Mo (Im-3m), Cr replacing Mo at a ⟨100⟩ dislocation of edge character, Burgers vector b = ⟨100⟩, ξ = ⟨011⟩, glide on (011), linear defect density of 1 per 8.9 Å / PBEsol / distance from Cr to its nearest atom (at the core) 2.43 Å / Löwdin charge of Cr (at the core) 0.27 e / distance of its best site from the core's centre 1.7 Å / excess Voronoi volume of its best site in the clean core -6.2 %